[r2SCAN] La3BiThSbHO3 (Pmm2): enthalpy of formation = -2.52 eV atom⁻¹
[r2SCAN+rVV10] LiHfPtTl (F-43m): enthalpy of formation = -0.59 eV atom⁻¹
[r2SCAN] In6Se2S5 (P-1): enthalpy of formation = -0.62 eV atom⁻¹
[r2SCAN+rVV10] ZnB2Se4 (Pc): enthalpy of formation = -0.34 eV atom⁻¹
[r2SCAN] Co2Ni (Pnma): enthalpy of formation = -0.01 eV atom⁻¹
[r2SCAN+U] CsV3O8 (P2_1/m): enthalpy of formation = -2.39 eV atom⁻¹
[r2SCAN+rVV10] Cs4Te3S3 (P21): enthalpy of formation = -1.00 eV atom⁻¹
[r2SCANh] Cd2SnGeP4 (I-4): enthalpy of formation = -0.18 eV atom⁻¹
[r2SCAN+rVV10] KAcS2 (P6_3/mmc): enthalpy of formation = -2.18 eV atom⁻¹
[r2SCAN] Ba3CoN3 (P6_3/m): enthalpy of formation = -0.62 eV atom⁻¹
[HSE06] LiTl2CrF6 (Fm-3m): enthalpy of formation = -2.58 eV atom⁻¹
[r2SCAN] PaAl2Ge (P4/mmm): enthalpy of formation = -0.33 eV atom⁻¹
[r2SCAN+D4] Bi2Ge4Te5Se2 (Cm): enthalpy of formation = -0.17 eV atom⁻¹
[r2SCAN] Sn8Ge3Si (P-4): enthalpy of formation = 0.06 eV atom⁻¹
[HSE06] NaGaI4 (I-4): enthalpy of formation = -0.89 eV atom⁻¹
[r2SCAN] Si2C5 (Pna21): enthalpy of formation = 1.05 eV atom⁻¹